r²SCAN+D3(BJ) run on ordered SnS1.5Te0.25Se0.25 [Pm, monoclinic] finished: density = 4.858 g/cm3, mean nearest-neighbour distance = 2.611 Å, lattice parameter along the a axis = 6.453 Å, b = 3.743 Å, c-axis length = 12.37 Å, angle β between the conventional lattice vectors a and c = 90.01 °
HSE06 run on ScCuSe2 [R-3m, rhombohedral] finished: density = 4.365 g/cm3, mean nearest-neighbour distance = 2.377 Å, lattice parameter along the a axis = 3.972 Å, c-axis length = 22.25 Å, average distance from the Sc site to its 6 nearest neighbors = 2.710 Å [measured: ScCuSe2 (trigonal, P-3): density = 5.39 g/cm³ (X-ray)]
r2SCAN run on Cs2SnBr2Cl2I2 [Fmmm, orthorhombic] finished: density = 4.148 g/cm3, mean nearest-neighbour distance = 2.912 Å, lattice parameter along the a axis = 10.76 Å, b = 11.26 Å, c-axis length = 11.49 Å, nearest-neighbor distance averaged over Br atoms = 2.642 Å
r2SCAN run on AgMgSn [I4mm, tetragonal] finished: density = 6.566 g/cm3, mean nearest-neighbour distance = 2.955 Å, lattice parameter along the a axis = 3.191 Å, c-axis length = 12.47 Å, average distance from the Mg site to its 12 nearest neighbors = 3.093 Å
rVV10 run on Ta2O5 [C2/m, monoclinic] finished: density = 7.349 g/cm3, mean nearest-neighbour distance = 1.931 Å, lattice parameter along the a axis = 13.18 Å, b = 3.873 Å, c-axis length = 3.911 Å, angle β between the conventional lattice vectors a and c = 90.27 ° [measured: Ta2O5 (phase not stated): density = 7.93 g/cm³ (298 K)]
r2SCAN run on CdSc3N [Pm-3m, cubic] finished: density = 4.909 g/cm3, mean nearest-neighbour distance = 2.412 Å, lattice parameter along the a axis = 4.454 Å, average distance from the Cd site to its 12 nearest neighbors = 3.150 Å
r2SCAN run on Zr3ON [R32, rhombohedral] finished: density = 6.993 g/cm3, mean nearest-neighbour distance = 2.267 Å, lattice parameter along the a axis = 5.638 Å, c-axis length = 15.71 Å, average distance from the O site to its 6 nearest neighbors = 2.304 Å
r2SCAN run on Rb2NaCaF6 [Fm-3m] finished: density = 3.336 g/cm3, mean nearest-neighbour distance = 2.393 Å, lattice parameter along the a axis = 8.849 Å, average distance from the Ca site to its 6 nearest neighbors = 2.208 Å
r2SCAN run on IrAlCu2 [P4mm, tetragonal] finished: density = 11.38 g/cm3, mean nearest-neighbour distance = 2.484 Å, lattice parameter along the a axis = 3.014 Å, c-axis length = 5.562 Å, average distance from the Al site to its 12 nearest neighbors = 2.663 Å
r2SCAN run on W2TiC3 [I4/mmm, tetragonal] finished: density = 12.09 g/cm3, mean nearest-neighbour distance = 2.114 Å, lattice parameter along the a axis = 3.081 Å, c-axis length = 13.07 Å, average distance from the W site to its 6 nearest neighbors = 2.179 Å
r²SCAN+D3(BJ) run on ordered Sn0.25Ge0.75S2 [C2/m, monoclinic] finished: density = 3.993 g/cm3, mean nearest-neighbour distance = 2.427 Å, lattice parameter along the a axis = 24.34 Å, b = 3.471 Å, c-axis length = 6.023 Å, angle β between the conventional lattice vectors a and c = 104.2 °
r2SCAN run on PbZnSSe [P3m1, trigonal] finished: density = 6.241 g/cm3, mean nearest-neighbour distance = 2.479 Å, lattice parameter along the a axis = 4.085 Å, c-axis length = 7.064 Å, average distance from the Zn site to its 4 nearest neighbors = 2.461 Å
r²SCAN+D3(BJ) run on Hg2PI2 [P-1, triclinic] finished: density = 6.945 g/cm3, mean nearest-neighbour distance = 2.509 Å, lattice parameter along the a axis = 7.137 Å, b = 7.418 Å, c-axis length = 7.491 Å, average distance from the P site to its 3 nearest neighbors = 2.359 Å
HSE06 run on KMgBiBr6 [P312, trigonal] finished: density = 3.813 g/cm3, mean nearest-neighbour distance = 2.786 Å, lattice parameter along the a axis = 7.195 Å, c-axis length = 7.302 Å, average distance from the K site to its 6 nearest neighbors = 3.361 Å
r2SCAN run on Ta2V4CN2 [C2, monoclinic] finished: density = 9.697 g/cm3, mean nearest-neighbour distance = 2.016 Å, lattice parameter along the a axis = 5.048 Å, b = 8.803 Å, c-axis length = 4.671 Å, angle β between the conventional lattice vectors a and c = 91.83 °
r2SCAN run on WRu2Li [Fm-3m] finished: density = 12.07 g/cm3, mean nearest-neighbour distance = 2.599 Å, lattice parameter along the a axis = 6.002 Å, average distance from the Li site to its 8 nearest neighbors = 2.599 Å
PBEsol run on ZrMoGe2Si2 [C2/m] finished: density = 6.898 g/cm3, mean nearest-neighbour distance = 2.685 Å, lattice parameter along the a axis = 8.989 Å, b = 3.288 Å, c-axis length = 6.808 Å, angle β between the conventional lattice vectors a and c = 111.6 °
r2SCAN run on Hf3VN4 [P-6m2] finished: density = 12.24 g/cm3, mean nearest-neighbour distance = 2.206 Å, lattice parameter along the a axis = 3.059 Å, c-axis length = 10.75 Å, average distance from the V site to its 6 nearest neighbors = 2.154 Å
r2SCAN run on gamma′-Ni3Al, -1% uniaxial strain parallel to [001] finished: density = 7.709 g/cm3, mean nearest-neighbour distance = 2.486 Å, minimum distance from Ni to its nearest neighbors = 2.486 Å, longest Ni bond length in the first coordination shell = 2.503 Å, avg. transverse strain εT = 0.384 % [measured: unstrained Ni3Al (Pm-3m): density = 7.293 g/cm³ (X-ray)]
rVV10 run on Cu2CrBr6 [R-3, rhombohedral] finished: density = 4.942 g/cm3, mean nearest-neighbour distance = 2.566 Å, lattice parameter along the a axis = 6.504 Å, c-axis length = 18.12 Å, average distance from the Cr site to its 6 nearest neighbors = 2.540 Å
r2SCAN run on In5Cu [P-3m1, trigonal] finished: density = 7.473 g/cm3, mean nearest-neighbour distance = 2.980 Å, lattice parameter along the a axis = 3.400 Å, c-axis length = 14.15 Å, average distance from the In site to its 12 nearest neighbors = 3.277 Å
r2SCAN run on K2AlH5 [P4/mmm, tetragonal] finished: density = 1.485 g/cm3, mean nearest-neighbour distance = 1.999 Å, lattice parameter along the a axis = 5.838 Å, c-axis length = 3.616 Å, average distance from the K site to its 10 nearest neighbors = 2.795 Å
r2SCAN run on Al2STe2 [Imm2] finished: density = 3.826 g/cm3, mean nearest-neighbour distance = 2.378 Å, lattice parameter along the a axis = 4.147 Å, b = 12.06 Å, c-axis length = 5.921 Å, mean first-shell distance ⟨R⟩ for the Al site = 2.197 Å
r2SCAN run on MnAuF6 [R-3, rhombohedral] finished: density = 5.824 g/cm3, mean nearest-neighbour distance = 1.873 Å, lattice parameter along the a axis = 5.053 Å, c-axis length = 14.16 Å, average distance from the Au site to its 6 nearest neighbors = 2.221 Å